r²SCAN gives 3C-SiC:N (F-43m, [N] = 1.5×10²¹ cm⁻³, 3.12% of Si sites) (non-SOC calculation, ordered array of charge-neutral dopants, undoped r2SCAN cell parameters, dopant point group 3m) (remark: not checked against measurements; the valence band edge is ill-defined) a calculated majority-spin in-gap impurity band centroid above the valence band edge of 1.00 eV, a calculated lower edge of the majority-spin in-gap impurity band relative to the VBM of 0.74 eV, a calculated top of the spin-up (majority) in-gap impurity band, referenced to the valence band top of 1.13 eV, a filling fraction of the dopant-induced majority-spin band in the gap of 100 %, a degree of localisation on N of the majority-spin impurity band in the gap of 36 % and a fraction of the majority-spin in-gap impurity band localized on the nearest neighbors of N of 31 %.

TASK on r2SCAN geometries predicts that Si (Fd-3m) with N on 3.12% of the Si sites (1.5×10²¹ cm⁻³) (periodic array of neutral dopants, at the undoped r2SCAN lattice, site symmetry 3m, no spin-orbit coupling) (remark: not checked against measurements; another form is close in energy, and other methods may prefer it) has a calculated majority-spin in-gap impurity band centroid above the valence band edge of 0.10 eV, a calculated lower edge of the majority-spin in-gap impurity band relative to the VBM of -0.08 eV, a calculated top of the spin-up (majority) in-gap impurity band, referenced to the valence band top of 0.23 eV, a filling fraction of the dopant-induced majority-spin band in the gap of 100 %, a degree of localisation on N of the majority-spin impurity band in the gap of 12 % and a fraction of the majority-spin in-gap impurity band localized on the nearest neighbors of N of 38 %.

TASK on r2SCAN geometries predicts that Nb-doped β-Ga2O3 (C2/m, 4.17% of Ga sites substituted, 1.6×10²¹ cm⁻³) (neutral dopant in a periodic supercell, site coordinated by 6 O, undoped r2SCAN lattice parameters, C_s site symmetry, without SOC) (remark: not checked against measurements; dopant states pin the Fermi level, so the carrier count is an estimate) has a calculated majority-spin in-gap impurity band centroid above the valence band edge of 3.93 eV, a calculated lower edge of the majority-spin in-gap impurity band relative to the VBM of 3.87 eV, a calculated top of the spin-up (majority) in-gap impurity band, referenced to the valence band top of 3.96 eV, a filling fraction of the dopant-induced majority-spin band in the gap of 100 %, a degree of localisation on Nb of the majority-spin impurity band in the gap of 82 % and a fraction of the majority-spin in-gap impurity band localized on the nearest neighbors of Nb of 8 %.

LAK on r2SCAN geometries predicts that SnO2 (P42/mnm) with W on 4.17% of the Sn sites (1.1×10²¹ cm⁻³) (periodic array of neutral dopants, at the undoped r2SCAN lattice, no spin-orbit coupling) (remark: not checked against measurements; dopant states pin the Fermi level, so the carrier count is an estimate) has a calculated majority-spin in-gap impurity band centroid above the valence band edge of 1.67 eV, a calculated lower edge of the majority-spin in-gap impurity band relative to the VBM of 1.67 eV, a calculated top of the spin-up (majority) in-gap impurity band, referenced to the valence band top of 1.68 eV, a filling fraction of the dopant-induced majority-spin band in the gap of 100 %, a degree of localisation on W of the majority-spin impurity band in the gap of 72 % and a fraction of the majority-spin in-gap impurity band localized on the nearest neighbors of W of 9 %.

TASK on r2SCAN geometries predicts that diamond:N (Fd-3m host, 0.781% N occupancy of the C sites, 1.4×10²¹ dopants per cm³) (non-SOC calculation, ordered array of charge-neutral dopants, undoped r2SCAN cell parameters, dopant point group 3m) (remark: not checked against measurements) has a calculated majority-spin in-gap impurity band centroid above the valence band edge of 2.18 eV, a calculated lower edge of the majority-spin in-gap impurity band relative to the VBM of 1.90 eV, a calculated top of the spin-up (majority) in-gap impurity band, referenced to the valence band top of 2.35 eV, a filling fraction of the dopant-induced majority-spin band in the gap of 100 %, a degree of localisation on N of the majority-spin impurity band in the gap of 26 % and a fraction of the majority-spin in-gap impurity band localized on the nearest neighbors of N of 46 %.

r²SCAN gives 4H-SiC (P63mc) with N on 1.56% of the Si sites (7.6×10²⁰ cm⁻³) (periodic array of neutral dopants, site beside 4 C (quasi-cubic), at the undoped r2SCAN lattice, site symmetry m, no spin-orbit coupling) (remark: not checked against measurements; another form is close in energy, and other methods may prefer it) a calculated majority-spin in-gap impurity band centroid above the valence band edge of 0.85 eV, a calculated lower edge of the majority-spin in-gap impurity band relative to the VBM of 0.72 eV, a calculated top of the spin-up (majority) in-gap impurity band, referenced to the valence band top of 0.91 eV, a filling fraction of the dopant-induced majority-spin band in the gap of 100 %, a degree of localisation on N of the majority-spin impurity band in the gap of 35 % and a fraction of the majority-spin in-gap impurity band localized on the nearest neighbors of N of 31 %.

HSE06 on r2SCAN geometries predicts that 4H-SiC (P63mc) with Al on 1.56% of the C sites (7.6×10²⁰ cm⁻³) (periodic array of neutral dopants, site beside 4 Si (hexagonal), at the undoped r2SCAN lattice, site symmetry 3m, no spin-orbit coupling) (remark: not checked against measurements; another form is close in energy, and other methods may prefer it) has a calculated majority-spin in-gap impurity band centroid above the valence band edge of 0.99 eV, a calculated lower edge of the majority-spin in-gap impurity band relative to the VBM of 0.73 eV, a calculated top of the spin-up (majority) in-gap impurity band, referenced to the valence band top of 1.22 eV, a filling fraction of the dopant-induced majority-spin band in the gap of 100 %, a degree of localisation on Al of the majority-spin impurity band in the gap of 20 % and a fraction of the majority-spin in-gap impurity band localized on the nearest neighbors of Al of 30 %.

HSE06 on r2SCAN geometries gives Ce-doped InGaZnO4 (R3m, 11.1% of Ga sites substituted, 1.4×10²¹ cm⁻³) (crystalline, separate Ga and Zn layers, periodic dopants (q = 0), undoped r2SCAN cell, w/o SOC) (remark: not checked against measurements) a calculated majority-spin in-gap impurity band centroid above the valence band edge of 2.89 eV, a calculated lower edge of the majority-spin in-gap impurity band relative to the VBM of 2.69 eV, a calculated top of the spin-up (majority) in-gap impurity band, referenced to the valence band top of 2.92 eV, a filling fraction of the dopant-induced majority-spin band in the gap of 100 %, a degree of localisation on Ce of the majority-spin impurity band in the gap of 91 % and a fraction of the majority-spin in-gap impurity band localized on the nearest neighbors of Ce of 1 %.